Relaxed structures from a DFT study of these cases, among others:
- a bilayer of GaSe-type GaInS2 (S-Ga-In-S from the bottom) on HfSe2 in AbC AccA stacking; sites lettered from the bottom, anions in capitals, strained to a common lattice
- a bilayer of GaSe-type GaInS2 (S-Ga-In-S from the bottom) on HfSe2 in AbC BaaB stacking; sites lettered from the bottom, anions in capitals, strained to a common lattice
- a bilayer of GaSe-type GaInS2 (S-Ga-In-S from the bottom) on HfSe2 midway between AbC AccA and AbC BaaB stacking; sites lettered from the bottom, anions in capitals, strained to a common lattice
- a bilayer of GaSe-type GaInS2 (S-Ga-In-S from the bottom) on HfSe2 in AbC CbbC stacking; sites lettered from the bottom, anions in capitals, strained to a common lattice
- a bilayer of GaSe-type GaInS2 (S-Ga-In-S from the bottom) on HfSe2 sliding from AbC AccA to AbC BaaB stacking; sites lettered from the bottom, anions in capitals, strained to a common lattice
- a bilayer of GaSe-type GaInS2 (S-Ga-In-S from the bottom) on HfSe2 with its upper layer shifted 1/6 of the cell's long diagonal from AbC CbbC stacking; sites lettered from the bottom, anions in capitals, strained to a common lattice
- a bilayer of GaSe-type GaInS2 (S-Ga-In-S from the bottom) on HfSe2 with its upper layer shifted 5/12 of the cell's long diagonal from AbC CbbC stacking; sites lettered from the bottom, anions in capitals, strained to a common lattice
- a bilayer of GaSe-type GaInS2 (S-Ga-In-S from the bottom) on HfSe2 with its upper layer shifted 7/12 of the cell's long diagonal from AbC CbbC stacking; sites lettered from the bottom, anions in capitals, strained to a common lattice

They can include metastable forms, forms that only their symmetry keeps from distorting, and reference structures, such as a clean host or a free molecule. Many lattices were held, and may come from another functional.

A free-standing sheet (1 Ga, 1 Hf, 1 In, 2 S and 2 Se atoms), relaxed in r2SCAN+rVV10:
7
Lattice="3.2287 -1.8641 0 3.2287 1.8641 0 0 0 26" pbc="T T F"
Se 0 0 7.094
Hf 2.152 0 8.662
Se 4.305 0 10.229
S 4.305 0 14.001
Ga 2.152 0 15.015
In 2.152 0 17.635
S 4.305 0 18.888

A free-standing sheet (1 Ga, 1 Hf, 1 In, 2 S and 2 Se atoms), relaxed in r2SCAN+rVV10 with the layers' lateral shift held:
7
Lattice="3.2287 -1.8641 0 3.2287 1.8641 0 0 0 26" pbc="T T F"
Se 0.001 0 7.237
Hf 2.155 0 8.805
Se 4.302 0 10.372
S 5.398 0 13.874
Ga 3.241 0 14.888
In 3.214 0 17.507
S 5.367 0 18.761

A free-standing sheet (1 Ga, 1 Hf, 1 In, 2 S and 2 Se atoms), relaxed in r2SCAN+rVV10:
7
Lattice="3.2287 -1.8641 0 3.2287 1.8641 0 0 0 26" pbc="T T F"
Se 0 0 7.404
Hf 2.152 0 8.972
Se 4.305 0 10.539
S 0 0 13.682
Ga 4.305 0 14.695
In 4.305 0 17.314
S 0 0 18.568

A free-standing sheet (1 Ga, 1 Hf, 1 In, 2 S and 2 Se atoms), relaxed in r2SCAN+rVV10 with the layers' lateral shift held:
7
Lattice="3.2287 -1.8641 0 3.2287 1.8641 0 0 0 26" pbc="T T F"
Se 6.457 0 7.377
Hf 2.151 0 8.945
Se 4.307 0 10.512
S 0.527 0 13.72
Ga 4.833 0 14.733
In 4.853 0 17.353
S 0.548 0 18.606

A free-standing sheet (1 Ga, 1 Hf, 1 In, 2 S and 2 Se atoms), relaxed in r2SCAN+rVV10 with the layers' lateral shift held:
7
Lattice="3.2287 -1.8641 0 3.2287 1.8641 0 0 0 26" pbc="T T F"
Se 0 0 7.346
Hf 2.152 0 8.913
Se 4.305 0 10.481
S 1.073 0 13.749
Ga 5.376 0 14.763
In 5.385 0 17.382
S 1.08 0 18.636

A free-standing sheet (1 Ga, 1 Hf, 1 In, 2 S and 2 Se atoms), relaxed in r2SCAN+rVV10 with the layers' lateral shift held:
7
Lattice="3.2287 -1.8641 0 3.2287 1.8641 0 0 0 26" pbc="T T F"
Se 0 0 7.356
Hf 2.153 0 8.923
Se 4.304 0 10.491
S 1.619 0 13.736
Ga 5.921 0 14.749
In 5.916 0 17.369
S 1.611 0 18.622

A free-standing sheet (1 Ga, 1 Hf, 1 In, 2 S and 2 Se atoms), relaxed in r2SCAN+rVV10:
7
Lattice="3.2287 -1.8641 0 3.2287 1.8641 0 0 0 26" pbc="T T F"
Se 0 0 7.374
Hf 2.152 0 8.941
Se 4.305 0 10.509
S 2.152 0 13.704
Ga 0 0 14.718
In 0 0 17.337
S 2.152 0 18.591

A free-standing sheet (1 Ga, 1 Hf, 1 In, 2 S and 2 Se atoms), relaxed in r2SCAN+rVV10 with the layers' lateral shift held:
7
Lattice="3.2287 -1.8641 0 3.2287 1.8641 0 0 0 26" pbc="T T F"
Se 6.456 0 7.23
Hf 2.151 0 8.798
Se 4.308 0 10.365
S 3.211 0 13.879
Ga 1.063 0 14.893
In 1.092 0 17.512
S 3.244 0 18.766

A free-standing sheet (1 Ga, 1 Hf, 1 In, 2 S and 2 Se atoms), relaxed in rev-vdW-DF2:
7
Lattice="3.2338 -1.867 0 3.2338 1.867 0 0 0 26" pbc="T T F"
Se 0 0 7.103
Hf 2.156 0 8.685
Se 4.312 0 10.267
S 4.312 0 13.94
Ga 2.156 0 14.981
In 2.156 0 17.615
S 4.312 0 18.894

A free-standing sheet (1 Ga, 1 Hf, 1 In, 2 S and 2 Se atoms), relaxed in rev-vdW-DF2 with the layers' lateral shift held:
7
Lattice="3.2338 -1.867 0 3.2338 1.867 0 0 0 26" pbc="T T F"
Se 0.001 0 7.237
Hf 2.158 0 8.819
Se 4.308 0 10.401
S 5.409 0 13.819
Ga 3.249 0 14.86
In 3.216 0 17.494
S 5.372 0 18.774

A free-standing sheet (1 Ga, 1 Hf, 1 In, 2 S and 2 Se atoms), relaxed in rev-vdW-DF2:
7
Lattice="3.2338 -1.867 0 3.2338 1.867 0 0 0 26" pbc="T T F"
Se 0 0 7.39
Hf 2.156 0 8.973
Se 4.312 0 10.555
S 0 0 13.635
Ga 4.312 0 14.677
In 4.312 0 17.311
S 0 0 18.59

A free-standing sheet (1 Ga, 1 Hf, 1 In, 2 S and 2 Se atoms), relaxed in rev-vdW-DF2 with the layers' lateral shift held:
7
Lattice="3.2338 -1.867 0 3.2338 1.867 0 0 0 26" pbc="T T F"
Se 6.467 0 7.371
Hf 2.155 0 8.954
Se 4.313 0 10.536
S 0.528 0 13.667
Ga 4.841 0 14.709
In 4.861 0 17.344
S 0.55 0 18.623

A free-standing sheet (1 Ga, 1 Hf, 1 In, 2 S and 2 Se atoms), relaxed in rev-vdW-DF2 with the layers' lateral shift held:
7
Lattice="3.2338 -1.867 0 3.2338 1.867 0 0 0 26" pbc="T T F"
Se 0 0 7.334
Hf 2.156 0 8.916
Se 4.312 0 10.499
S 1.074 0 13.701
Ga 5.384 0 14.744
In 5.395 0 17.378
S 1.083 0 18.657

A free-standing sheet (1 Ga, 1 Hf, 1 In, 2 S and 2 Se atoms), relaxed in rev-vdW-DF2 with the layers' lateral shift held:
7
Lattice="3.2338 -1.867 0 3.2338 1.867 0 0 0 26" pbc="T T F"
Se 0 0 7.353
Hf 2.157 0 8.934
Se 4.31 0 10.518
S 1.623 0 13.682
Ga 5.931 0 14.723
In 5.924 0 17.358
S 1.613 0 18.637

A free-standing sheet (1 Ga, 1 Hf, 1 In, 2 S and 2 Se atoms), relaxed in rev-vdW-DF2:
7
Lattice="3.2338 -1.867 0 3.2338 1.867 0 0 0 26" pbc="T T F"
Se 0 0 7.368
Hf 2.156 0 8.949
Se 4.312 0 10.533
S 2.156 0 13.652
Ga 0 0 14.694
In 0 0 17.329
S 2.156 0 18.608

A free-standing sheet (1 Ga, 1 Hf, 1 In, 2 S and 2 Se atoms), relaxed in rev-vdW-DF2 with the layers' lateral shift held:
7
Lattice="3.2338 -1.867 0 3.2338 1.867 0 0 0 26" pbc="T T F"
Se 6.467 0 7.226
Hf 2.154 0 8.808
Se 4.315 0 10.39
S 3.218 0 13.827
Ga 1.067 0 14.869
In 1.092 0 17.503
S 3.247 0 18.782

A free-standing sheet (1 Ga, 1 Hf, 1 In, 2 S and 2 Se atoms), relaxed in optB86b-vdW:
7
Lattice="3.2269 -1.8631 0 3.2269 1.8631 0 0 0 26" pbc="T T F"
Se 0 0 7.101
Hf 2.151 0 8.687
Se 4.303 0 10.271
S 4.303 0 13.941
Ga 2.151 0 14.984
In 2.151 0 17.613
S 4.303 0 18.896

A free-standing sheet (1 Ga, 1 Hf, 1 In, 2 S and 2 Se atoms), relaxed in optB86b-vdW with the layers' lateral shift held:
7
Lattice="3.2269 -1.8631 0 3.2269 1.8631 0 0 0 26" pbc="T T F"
Se 0.001 0 7.233
Hf 2.154 0 8.819
Se 4.299 0 10.403
S 5.398 0 13.822
Ga 3.243 0 14.865
In 3.209 0 17.494
S 5.36 0 18.777

A free-standing sheet (1 Ga, 1 Hf, 1 In, 2 S and 2 Se atoms), relaxed in optB86b-vdW:
7
Lattice="3.2269 -1.8631 0 3.2269 1.8631 0 0 0 26" pbc="T T F"
Se 0 0 7.387
Hf 2.151 0 8.973
Se 4.303 0 10.558
S 0 0 13.638
Ga 4.303 0 14.682
In 4.303 0 17.311
S 0 0 18.594

A free-standing sheet (1 Ga, 1 Hf, 1 In, 2 S and 2 Se atoms), relaxed in optB86b-vdW with the layers' lateral shift held:
7
Lattice="3.2269 -1.8631 0 3.2269 1.8631 0 0 0 26" pbc="T T F"
Se 6.453 0 7.367
Hf 2.151 0 8.952
Se 4.304 0 10.538
S 0.526 0 13.672
Ga 4.83 0 14.715
In 4.851 0 17.345
S 0.549 0 18.627

A free-standing sheet (1 Ga, 1 Hf, 1 In, 2 S and 2 Se atoms), relaxed in optB86b-vdW with the layers' lateral shift held:
7
Lattice="3.2269 -1.8631 0 3.2269 1.8631 0 0 0 26" pbc="T T F"
Se 0 0 7.331
Hf 2.151 0 8.917
Se 4.303 0 10.502
S 1.072 0 13.704
Ga 5.373 0 14.748
In 5.383 0 17.377
S 1.08 0 18.66

A free-standing sheet (1 Ga, 1 Hf, 1 In, 2 S and 2 Se atoms), relaxed in optB86b-vdW with the layers' lateral shift held:
7
Lattice="3.2269 -1.8631 0 3.2269 1.8631 0 0 0 26" pbc="T T F"
Se 0 0 7.344
Hf 2.152 0 8.929
Se 4.301 0 10.515
S 1.619 0 13.689
Ga 5.918 0 14.733
In 5.912 0 17.362
S 1.61 0 18.645

A free-standing sheet (1 Ga, 1 Hf, 1 In, 2 S and 2 Se atoms), relaxed in optB86b-vdW:
7
Lattice="3.2269 -1.8631 0 3.2269 1.8631 0 0 0 26" pbc="T T F"
Se 0 0 7.365
Hf 2.151 0 8.949
Se 4.303 0 10.536
S 2.151 0 13.655
Ga 0 0 14.699
In 0 0 17.328
S 2.151 0 18.611

A free-standing sheet (1 Ga, 1 Hf, 1 In, 2 S and 2 Se atoms), relaxed in optB86b-vdW with the layers' lateral shift held:
7
Lattice="3.2269 -1.8631 0 3.2269 1.8631 0 0 0 26" pbc="T T F"
Se 6.453 0 7.223
Hf 2.149 0 8.809
Se 4.306 0 10.394
S 3.21 0 13.829
Ga 1.064 0 14.872
In 1.09 0 17.502
S 3.241 0 18.784

A free-standing sheet (1 Ga, 1 Hf, 1 In, 2 S and 2 Se atoms), relaxed in LDA:
7
Lattice="3.1758 -1.8335 0 3.1758 1.8335 0 0 0 26" pbc="T T F"
Se 0 0 7.197
Hf 2.117 0 8.768
Se 4.234 0 10.337
S 4.234 0 13.935
Ga 2.117 0 14.961
In 2.117 0 17.544
S 4.234 0 18.81

A free-standing sheet (1 Ga, 1 Hf, 1 In, 2 S and 2 Se atoms), relaxed in LDA with the layers' lateral shift held:
7
Lattice="3.1758 -1.8335 0 3.1758 1.8335 0 0 0 26" pbc="T T F"
Se 0 0 7.341
Hf 2.118 0 8.911
Se 4.233 0 10.481
S 5.308 0 13.807
Ga 3.188 0 14.834
In 3.162 0 17.416
S 5.279 0 18.683

A free-standing sheet (1 Ga, 1 Hf, 1 In, 2 S and 2 Se atoms), relaxed in LDA:
7
Lattice="3.1758 -1.8335 0 3.1758 1.8335 0 0 0 26" pbc="T T F"
Se 0 0 7.525
Hf 2.117 0 9.095
Se 4.234 0 10.667
S 0 0 13.603
Ga 4.234 0 14.631
In 4.234 0 17.213
S 0 0 18.48

A free-standing sheet (1 Ga, 1 Hf, 1 In, 2 S and 2 Se atoms), relaxed in LDA with the layers' lateral shift held:
7
Lattice="3.1758 -1.8335 0 3.1758 1.8335 0 0 0 26" pbc="T T F"
Se 6.351 0 7.496
Hf 2.117 0 9.066
Se 4.236 0 10.638
S 0.517 0 13.642
Ga 4.753 0 14.67
In 4.775 0 17.252
S 0.541 0 18.519

A free-standing sheet (1 Ga, 1 Hf, 1 In, 2 S and 2 Se atoms), relaxed in LDA with the layers' lateral shift held:
7
Lattice="3.1758 -1.8335 0 3.1758 1.8335 0 0 0 26" pbc="T T F"
Se 0 0 7.458
Hf 2.117 0 9.027
Se 4.235 0 10.599
S 1.053 0 13.676
Ga 5.287 0 14.704
In 5.299 0 17.287
S 1.064 0 18.553

A free-standing sheet (1 Ga, 1 Hf, 1 In, 2 S and 2 Se atoms), relaxed in LDA with the layers' lateral shift held:
7
Lattice="3.1758 -1.8335 0 3.1758 1.8335 0 0 0 26" pbc="T T F"
Se 0 0 7.468
Hf 2.118 0 9.036
Se 4.234 0 10.609
S 1.591 0 13.664
Ga 5.823 0 14.691
In 5.821 0 17.274
S 1.586 0 18.54

A free-standing sheet (1 Ga, 1 Hf, 1 In, 2 S and 2 Se atoms), relaxed in LDA:
7
Lattice="3.1758 -1.8335 0 3.1758 1.8335 0 0 0 26" pbc="T T F"
Se 0 0 7.488
Hf 2.117 0 9.057
Se 4.234 0 10.63
S 2.117 0 13.631
Ga 0 0 14.659
In 0 0 17.241
S 2.117 0 18.508

A free-standing sheet (1 Ga, 1 Hf, 1 In, 2 S and 2 Se atoms), relaxed in LDA with the layers' lateral shift held:
7
Lattice="3.1758 -1.8335 0 3.1758 1.8335 0 0 0 26" pbc="T T F"
Se 0 0 7.328
Hf 2.117 0 8.898
Se 4.235 0 10.468
S 3.165 0 13.817
Ga 1.051 0 14.844
In 1.068 0 17.426
S 3.185 0 18.693

A free-standing sheet (1 Ga, 1 Hf, 1 In, 2 S and 2 Se atoms), relaxed in r2SCAN+rVV10 with the layers' lateral shift held:
7
Lattice="3.2287 -1.8641 0 3.2287 1.8641 0 0 0 26" pbc="T T F"
Se 3.229 1.862 7.298
Hf 2.152 -0.002 8.866
Se 4.305 0.003 10.433
S 1.076 0.448 13.801
Ga 5.381 0.452 14.814
In 5.381 0.482 17.434
S 1.076 0.482 18.687
